formula	space group	method	result
MgCdCo4O6	#156	CHGNet 0.3.0 (machine-learned potential)	isotropic shear modulus μ (Hill approximation) 18.92 GPa; E_VRH 53.26 GPa; C11 122.7 GPa; C12 82.07 GPa; C13 81.85 GPa; C33 126.2 GPa
HfNF	#216	DFT (LDA)	εs 27.0